First-principles data

formula  space group  case  method  remark  result
wurtzite GaN  P63mc  Si on Ga's site next to a vacancy of Ga, charge 0, spin 1, about C1 symmetry, nucleus: N with 3 Ga at 1.91 to 1.93 Å, 3.6 Å from the atom with the most spin  r²SCAN on HSE06 geometries  the ground state is unsure; in a test radical the isotropic part was over 25% off the all-electron value  isotropic ¹⁴N hyperfine coupling a 29.8 MHz; axial ¹⁴N hyperfine coupling b (A∥ = a + 2b) 18.3 MHz
Si₂N₂O  Cmc2₁, No. 36  V_N–V_Si complex, charge +1, spin 1, about C1 symmetry, nucleus: N with 1 N at 1.40 Å and 2 Si at 1.87 to 1.93 Å, 3.67 Å from the atom with the most spin  r²SCAN on HSE06 geometries  in a test radical the isotropic part was over 25% off the all-electron value  isotropic ¹⁴N hyperfine coupling a 14.2 MHz; axial ¹⁴N hyperfine coupling b (A∥ = a + 2b) 10.8 MHz
beta-Si₃N₄  -  Hᵢ–Hᵢ complex, charge -1, spin 1/2, about Cs symmetry, nucleus: N with 3 Si at 1.71 to 1.75 Å, 1.75 Å from the atom with the most spin, mean of 2 alike, the higher in isotropic coupling's size of 2 such  PBEsol on HSE06 geometries  this charge is never the stable one  isotropic ¹⁴N hyperfine coupling a 39.2 MHz; axial ¹⁴N hyperfine coupling b (A∥ = a + 2b) 1.21 MHz; quadrupole coupling eQVzz/h of ¹⁴N -2.01 MHz; net spin on the atom (in its Voronoi cell) 0.055 electrons
AlN  -  V_Al–V_N complex, charge +1, spin 1/2, about C1 symmetry, nucleus: N with 3 Al at 1.86 to 1.88 Å, with the most spin  PBEsol on HSE06 geometries  -  isotropic ¹⁴N hyperfine coupling a 19.4 MHz; axial ¹⁴N hyperfine coupling b (A∥ = a + 2b) 28.0 MHz; quadrupole coupling eQVzz/h of ¹⁴N 3.98 MHz; net spin on the atom (in its Voronoi cell) 0.622 electrons
sapphire (Al₂O₃)  -  C_O–N_O complex, charge +1, spin 1, about C1 symmetry, nucleus: N with 1 C at 1.37 Å and 3 Al at 1.90 to 2.05 Å, part of the defect, 1.37 Å from the atom with the most spin  HSE06  the ground state is unsure  isotropic ¹⁴N hyperfine coupling a 3.14 MHz; axial ¹⁴N hyperfine coupling b (A∥ = a + 2b) 5.54 MHz; quadrupole coupling eQVzz/h of ¹⁴N 1.78 MHz; field-gradient asymmetry η 0.85; net spin on the atom (in its Voronoi cell) 0.371 electrons; net s spin on the atom (in its PAW sphere) 0.007 electrons
h-BN  P6₃/mmc, No. 194  V_B–V_N complex, at the measured lattice, charge -1, spin 1/2, about C2v symmetry, nucleus: N with 3 B at 1.44 to 1.50 Å, 2.48 Å from the atom with the most spin, mean of 2 alike  r²SCAN on HSE06 geometries  in a test radical the isotropic part was over 25% off the all-electron value  isotropic ¹⁴N hyperfine coupling a 9.83 MHz; axial ¹⁴N hyperfine coupling b (A∥ = a + 2b) 1.38 MHz
baddeleyite-type HfO₂  -  N_O–Si_Hf complex, charge +2, spin 1/2, on the O site with 3 Hf at a mean 2.08 Å, about C1 symmetry, nucleus: N with 1 O at 1.36 Å, 1 Si at 1.82 Å and 1 Hf at 2.22 Å, part of the defect and with the most spin  r²SCAN on HSE06 geometries  in a test radical the isotropic part was over 25% off the all-electron value  isotropic ¹⁴N hyperfine coupling a 61.7 MHz; axial ¹⁴N hyperfine coupling b (A∥ = a + 2b) 41.5 MHz
zircon-type HfSiO₄  -  N_O–Hᵢ complex, charge +1, spin 1/2, about C1 symmetry, nucleus: N with 1 H at 1.03 Å, 1 Si at 1.75 Å and 2 Hf at 2.23 to 2.69 Å, part of the defect and with the most spin  DD-PBE0 on HSE06 geometries  this charge is never the stable one  isotropic ¹⁴N hyperfine coupling a 25.5 MHz; axial ¹⁴N hyperfine coupling b (A∥ = a + 2b) 38.4 MHz; quadrupole coupling eQVzz/h of ¹⁴N 4.69 MHz; net spin on the atom (in its Voronoi cell) 0.742 electrons
Ge  -  N_Ge, at the measured lattice, charge 0, spin 1/2, about C3v symmetry, nucleus: N with 4 Ge at 2.10 to 2.13 Å, part of the defect, 2.12 Å from the atom with the most spin  r²SCAN on HSE06 geometries  probably depends on the cell's size; sensitive to the k-mesh; in a test radical the isotropic part was over 25% off the all-electron value  isotropic ¹⁴N hyperfine coupling a 175 MHz; axial ¹⁴N hyperfine coupling b (A∥ = a + 2b) 0.53 MHz